DFT results

Q: What does r²SCAN give for Ba2SrWO6 (I4/m)?
A: The occupation n_5p per Ba atom is 5.9, the centre of gravity of the occupied Ba 5p states with respect to the top of the valence band is -10.76 eV, the occupation n_5d per W atom is 3.0, the centre of gravity of the occupied W 5d states with respect to the top of the valence band is -3.68 eV, the occupation n_2p per O atom is 5.1 and the centre of gravity of the occupied O 2p states with respect to the top of the valence band is -1.65 eV.

Q: What does r²SCAN give for Ti6VTe2 (P-62m)?
A: The occupation n_5p per Te atom is 4.4 and the occupied Te 5p band centre relative to EF is -5.25 eV.

Task: estimate the r2SCAN+rVV10 result for ZrBi2 (C2/m).
Answer: occupation n_4d per Zr atom 3.1, occupied Zr 4d band centre relative to EF -2.06 eV, occupation n_6s per Bi atom 1.8, occupied Bi 6s band centre relative to EF -11.15 eV, occupation n_6p per Bi atom 3.3 and occupied Bi 6p band centre relative to EF -2.97 eV

Q: What does r²SCAN give for Ba2NiPt3Sn4 (P-4m2)?
A: The occupation n_5p per Ba atom is 6.0, the occupied Ba 5p band centre relative to EF is -13.37 eV, the occupation n_3d per Ni atom is 9.0, the occupied Ni 3d band centre relative to EF is -1.42 eV, the occupation n_5d per Pt atom is 9.1 and the occupied Pt 5d band centre relative to EF is -3.32 eV.

Task: estimate the r2SCAN+rVV10 result for BiXeF9 (P-1).
Answer: occupation n_6s per Bi atom 0.9, centre of gravity of the occupied Bi 6s states with respect to the top of the valence band -8.40 eV, occupation n_6p per Bi atom 0.8, centre of gravity of the occupied Bi 6p states with respect to the top of the valence band -3.71 eV, occupation n_5p per Xe atom 3.3 and centre of gravity of the occupied Xe 5p states with respect to the top of the valence band -4.39 eV

Q: What does r²SCAN give for KAc2RuO5 (P4/mbm)?
A: The occupation n_4d per Ru atom is 6.0, the centre of gravity of the occupied Ru 4d states with respect to the top of the valence band is -2.68 eV, the occupation n_2p per O atom is 4.8 and the centre of gravity of the occupied O 2p states with respect to the top of the valence band is -2.57 eV.

Task: estimate the r²SCAN result for Y2Zn12Al5 (R-3m).
Answer: occupation n_4d per Y atom 2.8, occupied Y 4d band centre relative to EF -2.57 eV, occupation n_3d per Zn atom 9.9, occupied Zn 3d band centre relative to EF -8.20 eV, occupation n_3p per Al atom 3.0 and occupied Al 3p band centre relative to EF -4.62 eV

Task: estimate the r2SCAN+rVV10 result for La2Ni2I (P-6m2).
Answer: occupation n_5p per I atom 5.2 and occupied I 5p band centre relative to EF -4.98 eV